[PET-OMat-S (machine-learned potential)] PtMn (P4/mmm, #123), uniaxial strain ε = +1% along [001] (remark: doubtful: it relaxed to a cell whose proportions differ from the given one's by over 8%): elastic strain energy = 0.552 meV/atom, stress along the uniaxial loading direction (positive for tension) = 1.151 GPa
[SevenNet-0 (machine-learned potential)] TaNb2TiCo8 (P3m1, #156): K0 = 212 GPa
[DFT (PBE)] PdNi2 (Immm, #71), uniaxial strain ε = +0.75% along [001]: density of states within about 0.2 eV of the Fermi energy = 1.695 states/eV per atom, mean magnitude of the group velocity on the Fermi surface = 2.321 10⁵ m/s, spin polarisation in the vicinity of the Fermi level = -82.47 %, maximum atom-resolved spin moment = 0.807 μB, elastic strain energy = 0.283 meV/atom
[DFT (PBE)] wurtzite MgTe (P63mc), +1.5% biaxial strain in the (0001) plane: lattice strain perpendicular to the (0001) planes = -1.235 %
[DFT-LDA] graphite (C) (P63/mmc) (remark: doubtful): lowest optical phonon frequency at Γ (imaginary shown as negative) = -63.78 cm^-1
[DFT (PBE)] Ta2V3C5 (P-6m2, #187), in the unit cell of Ta2Nb3C5: density of states within about 0.2 eV of the Fermi energy = 0.710 states/eV per atom, spin polarisation in the vicinity of the Fermi level = 3.86 %, maximum atom-resolved spin moment = 0.736 μB
[PBE+D3(BJ)] β-NaS (P63/mmc), +3% biaxial strain in the (0001) plane, other dimensions held (remark: doubtful): directionally averaged hole effective mass (harmonic mean) = 0.983 m0
[r2SCAN meta-GGA] chalcopyrite ZnGeAs2 (I-42d): elastic stiffness coefficient c33 = 111.7 GPa, elastic stiffness coefficient c44 = 57.83 GPa, Poisson's ratio (Voigt–Reuss–Hill average) = 0.241, vL (polycrystal) = 4.957 km s⁻¹, transverse acoustic velocity vT in polycrystalline form = 2.897 km s⁻¹, Debye temperature from elastic constants = 339.0 K; vs lab value: transverse speed of sound = 2.73 km/s, Debye temperature = 263 K (from elastic constants)
[PBE+U] Ba4Mg3NiF16 (Cm): cell volume per atom = 15.1 Å^3/atom
[PBE0@PBE] KCdCl3 (Pm-3m): computed bandgap = 3.74 eV
[r2SCAN meta-GGA] HfTiGe2O8 (Immm, #71): electron effective mass m* = 0.56 m0
[DFT (PBEsol)] IrNiGe (Amm2): cell volume per atom = 13.2 Å^3/atom